formula	space group	method	result
BiGaSbO6	P-31c	r²SCAN	interband ε2 (3 eV) 1.4; interband ε2 (5 eV) 0.64
LaNiCuP2	No. 119	r²SCAN	interband ε2 (3 eV) 12; interband ε2 (5 eV) 9.3
Zr2SiP3	P-4m2	r²SCAN	interband ε2 (3 eV) 18; interband ε2 (5 eV) 14
Sc2Rh2Ga	Immm	r²SCAN	interband ε2 (0.5 eV) 85; interband ε2 (0.75 eV) 38; interband ε2 (1 eV) 19; interband ε2 (1.25 eV) 14; interband ε2 (1.5 eV) 15; interband ε2 (2 eV) 15
LaPt2CuGa	No. 119	r²SCAN	interband ε2 (3 eV) 13; interband ε2 (5 eV) 6.0
LaMgNi2	No. 62	r²SCAN	interband ε2 (3 eV) 13; interband ε2 (5 eV) 4.6
CaZrZn17	R3m	r²SCAN	interband ε2 (0.5 eV) 111; interband ε2 (0.75 eV) 73; interband ε2 (1 eV) 51; interband ε2 (1.25 eV) 34; interband ε2 (1.5 eV) 32; interband ε2 (2 eV) 27
BaCuIn2	No. 63	r²SCAN	interband ε2 (3 eV) 15; interband ε2 (5 eV) 4.9